* monoclinic TiSe3 (P21/m): r²SCAN+D3(BJ) mean atomic volume 22 Å³ per atom